Simulation summary

O-vacancy defect near the interface of an amorphous Al2O3 film on amorphous InGa3Zn2O8, 4.9 Å into the amorphous InGa3Zn2O8 from interface 1, total charge 0, reaction: the O vacancy + H2 → 2 H on its cations by r2SCAN+rVV10 + transition-state theory with a kT/h prefactor (remark: one path at one site in one model; not checked against measurements) -> log10 of the zero-point-energy-corrected forward reaction frequency in Hz (s⁻¹) at 125 °C 3.9, log10 of the zero-point-energy-corrected forward reaction frequency in Hz (s⁻¹) at 400 °C 7.8, log10(k_reverse [s⁻¹]) at 125 °C, incl. ZPE 0.7, log10(k_reverse [s⁻¹]) at 400 °C, incl. ZPE 5.9
Ir (space group Fm-3m, #225), S interstitial at the 1/2⟨110⟩ edge dislocation, 1/2⟨110⟩(111) slip system, dislocation line along ⟨112⟩, one defect every 9.4 Å along the dislocation by RPBE on PBEsol geometries (remark: the same calculation in r2SCAN missed its lab check in other metals) -> dislocation binding energy E_b (E_b > 0 means attraction) 4.71 eV